Simulation summary

Q: What does OFR2 give for GeSi₃ [P4̄m2, #115] (applied [100]–[001] shear of +1.5%)?
A: The calculated lowest direct bandgap is 0.698 eV.